silver cadmium aluminum selenide (AgCd2AlSe4) (I-42m), (100)-oriented surface, t_film = 6.0 Å by r2SCAN meta-GGA -> conduction band minimum below the vacuum level 4.41 eV